Simulation summary

Crystal  Space group  System  Method  Volume [A^3/atom]
ordered Ga0.75Al0.25P0.25As0.75  P3m1, No. 156  (10-10)-plane biaxial strain: -1%  DFT (r2SCAN)  21.8
oxygen  P42/mnm, No. 136  at 8 gigapascals  rev-vdW-DF2  11.5